Computed values

tetragonal GeO$_{2}$ (germania) (#96), (001)-oriented surface, 9.1-Å-thick slab / HSE06@PBE / calculated band-gap energy: 3.68 eV; vs lab value: bulk GeO2 (rutile, P42/mnm): band gap 4.6 eV
2H-tin disulfide (#164), 2D form, 1L nanosheet / optB88-vdW / calculated band-gap energy: 1.50 eV; vs lab value: SnS2 (P-3m1): band gap 2.27 eV (monolayer)